First-principles data

compound	case	theory	remark	core-level Zn 2p binding-energy shift (relative to its element's mean in the defect-free film) [eV]
a-InGaZnO4 obtained at a quenching rate of 270 K ps⁻¹	Zn atom (with a share of the trapped electrons; neighbours O at 1.99, 2.12 and 2.15 Å; nearest metal Zn at 2.50 Å; 1.81 Å from the defect) at an O vacancy holding one H (charge -1; as H on metal; the missing O was bonded to 1 In, 1 Ga and 2 Zn; nearest metals Zn at 1.7 Å, Zn at 1.8 Å, Ga at 1.8 Å, In at 2.6 Å and Zn at 3.3 Å)	HSE06 ΔSCF on r2SCAN geometries	not checked against measurements; a learned potential made the glass; it may ionize in a larger cell; metals trap two of the electrons, and in HSE06 such forms are almost never as stable as charge +1; without the cell's charged background, about 0.2 eV higher per unit of positive charge	-0.20
a-In-Zn-O (cation ratio In:Zn = 1:3)	Zn atom (neighbours O at 1.93, 1.95 and 1.97 Å; H at 1.61 Å; nearest metal Zn at 2.60 Å; 1.61 Å from the defect) at interstitial H (charge -1; as H on metal; nearest metals Zn at 1.6 Å, Zn at 1.9 Å, In at 2.7 Å, Zn at 2.9 Å and Zn at 2.9 Å)	r2SCAN ΔSCF	not checked against measurements; a learned potential made the glass; usually not the lowest form at this charge; includes a lasting rearrangement of the glass; without the cell's charged background, about 0.2 eV higher per unit of positive charge	0.09